According to PET-OMat-S (machine-learned potential), ScPdGa5 (P4/mmm) (remark: without LO-TO splitting) has a top zone-centre optical mode of 228 1/cm.

According to PET-MAD-S 1.6 (machine-learned potential), TaNbCuAl3 (R3m) (-1% uniaxial strain along [1-100]) (remark: without LO-TO splitting) has a top zone-centre optical mode of 553 1/cm.